Simulation summary

formula; symmetry; case; functional; d_NN(Nb–O) at q = -3 [Å]; Δr(Nb) from the lattice site, q = -3 [Å]
MgAl2O4 spinel; No. 227; Nb replacing Mg (NbMg); DD-RSH-CAM; 2.15; 0.53